First-principles data

According to r²SCAN-D4//ωB97X-D3(BJ), the Cl⁻ + In(NH2)2⁺ ion-pair channel of gas-phase InCl(NH2)2 under electron impact (remark: not checked against measurements) has a thermodynamic threshold (T = 0 K) of 7.16 eV.
According to B2GP-PLYP-D3(BJ)//ωB97X-D3(BJ), the gas-phase dissociative electron attachment e⁻ + HfF4(C2H4) → HfF3(C2H4)⁻ + F (remark: not checked against measurements) has a thermodynamic threshold (T = 0 K) of 4.28 eV.
At the r²SCAN-D4//ωB97X-D3(BJ) level, electron-impact cracking of IrClBr gas to IrBr⁺ + Cl + 2e⁻ (remark: not checked against measurements) shows a thermodynamic threshold (T = 0 K) of 12.95 eV.
According to r²SCAN-D4//ωB97X-D3(BJ), the gas-phase dissociative electron attachment e⁻ + AlMe(OH)2 → AlMe(OH)⁻ + OH (remark: not checked against measurements) has a thermodynamic threshold (T = 0 K) of 4.45 eV.
At the r²SCAN-D4//ωB97X-D3(BJ) level, the gas-phase dissociative ionization e⁻ + Ir(Me-amd)(CO) → Ir(CO)⁺ + Me-amd + 2 e⁻ (Me-amd: N,N'-dimethylacetamidinato) (remark: not checked against measurements) shows a thermodynamic threshold (T = 0 K) of 12.22 eV.
According to CCSD(T)//ωB97X-D3(BJ), the AlCl2⁺ + NCO⁻ channel in the electron-impact ion-pair dissociation of gas-phase AlCl2(NCO) (remark: not checked against measurements) has a thermodynamic threshold (T = 0 K) of 9.46 eV.
According to r²SCAN-D4//ωB97X-D3(BJ), the gas-phase dissociative ionization e⁻ + Ru(allyl)(CO) → Ru(CO)⁺ + allyl + 2 e⁻ (remark: not checked against measurements) has a thermodynamic threshold (T = 0 K) of 10.58 eV.
According to PBE0-D3(BJ)//ωB97X-D3(BJ), the gas-phase dissociative ionization e⁻ + Te(CF3)2 → Te(CF3)⁺ + CF3 + 2 e⁻ (remark: not checked against measurements) has a thermodynamic threshold (T = 0 K) of 11.25 eV.
According to ωB97M-V//ωB97X-D3(BJ), the gas-phase dissociative electron attachment e⁻ + TaCl4I → TaCl4 + I⁻ (remark: not checked against measurements) has a thermodynamic threshold (T = 0 K) of -1.00 eV.
At the ωB97M-V//ωB97X-D3(BJ) level, the gas-phase dissociative electron attachment e⁻ + GeH3(OMe) → GeH3 + OCH3⁻ (remark: not checked against measurements) shows a thermodynamic threshold (T = 0 K) of 2.17 eV.
At the B2GP-PLYP-D3(BJ)//ωB97X-D3(BJ) level, GaBr⁻ formation by electron attachment to gas-phase GaOBr with loss of a neutral oxygen atom (remark: not checked against measurements) shows a thermodynamic threshold (T = 0 K) of 2.92 eV.
At the B2GP-PLYP-D3(BJ)//ωB97X-D3(BJ) level, the F⁻ + CF2CHO⁺ ion-pair channel of gas-phase CF3CHO under electron impact (parent molecule: trifluoroacetaldehyde) (remark: not checked against measurements) shows a thermodynamic threshold (T = 0 K) of 10.60 eV.
According to B2GP-PLYP-D3(BJ)//ωB97X-D3(BJ), the CH2 + H⁻ channel of DEA to gaseous CH3 (remark: not checked against measurements) has a thermodynamic threshold (T = 0 K) of 4.16 eV.
At the ωB97M-V//ωB97X-D3(BJ) level, dissociative electron attachment to gas-phase SbO2(OH) producing SbO2⁻ and OH (remark: not checked against measurements) shows a thermodynamic threshold (T = 0 K) of -0.76 eV.
At the ωB97M-V//ωB97X-D3(BJ) level, the gas-phase dissociative electron attachment e⁻ + Ru(C2Me2)(CO)4 → Ru(CO)4⁻ + MeC≡CMe (C2Me2: 2-butyne) (remark: not checked against measurements) shows a thermodynamic threshold (T = 0 K) of -0.60 eV.
At the r²SCAN-D4//ωB97X-D3(BJ) level, the gas-phase dissociative electron attachment e⁻ + TiF4(PH3) → TiF4⁻ + PH3 (remark: not checked against measurements) shows a thermodynamic threshold (T = 0 K) of -0.94 eV.